Simulation summary

Crystal  Case  Method  Remark  Result
polar orthorhombic (Pca21) ZrO2 with Gd on 6.25% of the cation sites and compensating vacancies on 1.56% of the O sites  (111) film at -2% biaxial strain, one quasi-random Zr30Gd2O63 cell, uniform polarization reversal through the tetragonal structure  DFT-PBEsol  not checked against measurements; the polar phase is strongly distorted  switching barrier 31.8 meV per formula unit; energy of the reversed state relative to the start, with the dopants left in place 22.6 meV per formula unit; spontaneous polarization (half the charge switched along c) 43.1 μC/cm²
amorphous In-Ga-Zn oxide (In:Ga:Zn = 3:1:2)  O atom (bonded to 3 Ga; 3.70 Å from the defect) at interstitial H (charge +1; as a hydroxyl; nearest metals Zn at 2.4 Å, In at 2.5 Å, In at 2.7 Å, Ga at 3.0 Å and In at 3.0 Å)  HSE06 on r²SCAN geometries  such values missed their lab check; a learned potential made the glass  quadrupole coupling C_Q of ¹⁷O 6.33 MHz
non-crystalline In–Ga–Zn oxide with [In]:[Ga]:[Zn] = 3:1:1  In atom (bonded to 5 O; 3.51 Å from the defect) at interstitial H (charge +1; as a hydroxyl; nearest metals In at 2.4 Å, In at 2.8 Å, Zn at 2.8 Å, In at 2.8 Å and In at 2.9 Å)  HSE06 on r²SCAN geometries  such values missed their lab check, which had only other elements; a learned potential made the glass  quadrupole coupling C_Q of ¹¹⁵In 260 MHz
I/RuAl(110) with 4.0 I atoms nm⁻² adsorbed on the originally clean surface  removal of one surface atom as AlI3(g), A = 1.00 nm² per surface cell  RPBE//r²SCAN+rVV10  not checked against measurements; an upper bound; r2SCAN+rVV10's magnetism here may be an artefact  removal energy (at the easiest site found, with any ligands taken from the surface) 5.17 eV